Simulation summary

NbW4C5 (I4/mmm) by DFT-PBE => density of electronic states g(E) within roughly 0.2 eV on either side of the Fermi level 0.474 states/eV per atom
B2CoNi (P4/mmm) by DFT-r2SCAN (remark: doubtful: it includes the strain energy of another functional's geometry) => formation energy 0.05 eV/atom
Ti3HfSi4 (Pm), +1% biaxial strain in the (001) plane by rSCAN => density of electronic states g(E) within roughly 0.2 eV on either side of the Fermi level 0.271 states/eV per atom
NiCo2RuSi8 (C2/m) by MACE-MPA-0 (machine-learned potential) => formation energy -0.42 eV/atom